DFT results

r²SCAN predicts that Al₆Au₃Sr₂(10-10) surface (P-62m) (6.9 Å slab) has a mean nearest-neighbour (NN) spacing of 2.674 Å, a height difference between the highest and lowest nuclei in the film of 4.785 Å and a minimum interatomic distance of 2.475 Å. r²SCAN gives the (101) surface of SrNi2Ge2 (I4/mmm) (11.5 Å film) a mean nearest-neighbour (NN) spacing of 2.452 Å, a height difference between the highest and lowest nuclei in the film of 10.45 Å and a minimum interatomic distance of 2.247 Å. HSE predicts that Ga₆P₂As₃Sb(010) surface (Cm) (6.0 Å slab) has a mean nearest-neighbour (NN) spacing of 2.386 Å, a height difference between the highest and lowest nuclei in the film of 4.528 Å and a minimum interatomic distance of 2.303 Å. GGA-PBEsol gives AlCu₂Ba(10-10) surface (R-3m) (3.7 Å slab) a mean nearest-neighbour (NN) spacing of 2.558 Å, a height difference between the highest and lowest nuclei in the film of 2.776 Å and a minimum interatomic distance of 2.313 Å. r²SCAN predicts that the (010) surface of TiMo3 (Cmmm) (4.5 Å film) has a mean nearest-neighbour (NN) spacing of 2.541 Å, a height difference between the highest and lowest nuclei in the film of 2.337 Å and a minimum interatomic distance of 2.462 Å. GGA-PBEsol gives the (001) surface of Sr2SnS3 (C2/c) (11.9 Å film) a mean nearest-neighbour (NN) spacing of 2.733 Å, a height difference between the highest and lowest nuclei in the film of 10.42 Å and a minimum interatomic distance of 2.601 Å. r²SCAN predicts that the (010) surface of Pt3Ni4 (Immm) (5.4 Å film) has a mean nearest-neighbour (NN) spacing of 2.522 Å, a height difference between the highest and lowest nuclei in the film of 3.523 Å and a minimum interatomic distance of 2.459 Å. GGA-PBEsol predicts that a thin film exposing the (100) face of Ta₂Zr₃C₅ (t_film ≈ 14 Å, surface ∥ parent {211}_cubic, outermost Ta → Al) has a mean nearest-neighbour (NN) spacing of 2.169 Å, a geometric thickness (center to center of the outermost atoms) of 12.80 Å and a nearest-neighbour separation between a substitutional atom and the host film of 1.973 Å.